{"compound": "L12-ordered CoPt3", "system": "ε_[110] = +1.5%, uniaxial", "method": "DFT (r2SCAN)", "theoretical density [g/cc]": 18.32, "average nearest-neighbor distance ⟨dNN⟩ [Å]": 2.733, "shortest Co–neighbor distance in the first coordination shell [Å]": 2.733, "longest Co–neighbour distance in the first coordination sphere [Å]": 2.779, "average lateral strain [%]": -0.224}
{"compound": "NaIO3", "space_group": "Pm-3m, no. 221", "method": "DFT-PBEsol", "theoretical density [g/cc]": 4.718, "average nearest-neighbor distance ⟨dNN⟩ [Å]": 2.228, "length of lattice vector a [Å]": 4.114, "⟨dNN⟩ (I site, 6-fold coordination) [Å]": 2.057, "experiment": "NaIO3 (orthorhombic, Pnma): density 4.277 g/cm³"}
{"compound": "Ag5Cu2Au", "space_group": "P1", "method": "DFT (r2SCAN)", "theoretical density [g/cc]": 11.20, "average nearest-neighbor distance ⟨dNN⟩ [Å]": 2.694, "length of lattice vector a [Å]": 5.810, "lattice parameter b [Å]": 5.829, "c lattice constant [Å]": 8.095}
{"compound": "CrAs2", "space_group": "Pnnm, no. 58", "method": "DFT (r2SCAN)", "remark": "not the ground state", "theoretical density [g/cc]": 6.081, "average nearest-neighbor distance ⟨dNN⟩ [Å]": 2.457, "length of lattice vector a [Å]": 5.366, "lattice parameter b [Å]": 6.332, "c lattice constant [Å]": 3.245, "min. NN distance for Cr [Å]": 2.528}